Simulation summary

Ta2CrC3 (space group P-3m1), Nb substituting for Cr, 1 in 8 / DFT-r2SCAN / substitution energy: -1.3 eV